First-principles data

Within DFT (r2SCAN), the Ca-In-Ga compound CaIn2Ga (#123) is found to have a bulk modulus of 45 GPa. titanium aluminum silicide (Ti6AlSi) (#187) was studied in DFT (r2SCAN), where its bulk modulus equals 130 GPa. Within DFT (r2SCAN), mercury chromium sulfide (HgCr2S4) (#227) is found to have a bulk modulus of 89 GPa. Within DFT (r2SCAN), VNiRuGa (I-4m2) is found to have a bulk modulus of 228 GPa. calcium gallium antimonide (CaGa2Sb2) (#194) was studied in r2SCAN+rVV10, where its bulk modulus equals 51 GPa. Within DFT (r2SCAN), the Ba-Mg-Sn compound BaMg4Sn8 (#139) is found to have a bulk modulus of 44 GPa. the La-Mg-Zn compound La2Mg16Zn (#160) was studied in DFT (r2SCAN), where its bulk modulus equals 41 GPa. Ba2LaMnTe5 (Cmc21) was studied in r2SCAN+rVV10, where its bulk modulus equals 32 GPa. Within DFT (r2SCAN), the Th-Pt compound Th7Pt3 (#186) is found to have a bulk modulus of 83 GPa. strontium copper gold antimonide (Sr2CuAuSb2) (#187) was studied in r2SCAN+rVV10, where its bulk modulus equals 56 GPa. Within DFT (r2SCAN), calcium silver vanadium oxide (CaAgVO4) (#62) is found to have a bulk modulus of 60 GPa. hafnium zirconium indium carbide (HfZr2InC) (#123) was studied in DFT (r2SCAN), where its bulk modulus equals 144 GPa. Within DFT (r2SCAN), Rh2TaIn (P4/mmm) is found to have a bulk modulus of 196 GPa. Within r2SCAN+U+rVV10, TlMo2O2Cl7 (#59) is found to have a bulk modulus of 16 GPa. Within DFT (r2SCAN), fcc potassium is found to have a bulk modulus of 3 GPa. Experimentally, K (Im-3m) has a bulk modulus of 3.1 GPa (isothermal, static compression). La2Fe2Si2N (#12) was studied in DFT (r2SCAN), where its bulk modulus equals 86 GPa.